First-principles data

Within r2SCAN+D3, a-Sb11Ga10S79 (remark: a learned potential made the glass) is found to have a ΔEf of -0.150 eV/atom.
Within DFT-r2SCAN, a-Mg0.48Si0.45Ti0.07O1.262N0.172 (remark: a learned potential made the glass) is found to have a ΔEf of -2.691 eV/atom.
Within DFT-r2SCAN, a-Si0.69Al0.25Sc0.06O0.981N0.576 (remark: a learned potential made the glass) is found to have a ΔEf of -2.228 eV/atom.
Within DFT-r2SCAN, amorphous 82.4SiO2-17.6Al2O3 (mol%) (remark: a learned potential made the glass) is found to have a ΔEf of -2.941 eV/atom.